Calculations on NaZnP (space group P-6m2) with PET-MAD-S 1.6 (machine-learned potential) yield a formation energy per atom of -0.5 eV/atom. With LDA, we obtain for TiMoReS6 (space group P3m1) (remark: doubtful: it includes the strain energy of another functional's geometry) a formation energy per atom of -0.9 eV/atom. Calculations on In3Al2N3P2 (space group Cm, no. 8) with r²SCAN yield a formation energy per atom of -0.5 eV/atom. With r²SCAN, we obtain for NaLi3H4Se4 (space group P2, no. 3) a formation energy per atom of -0.7 eV/atom.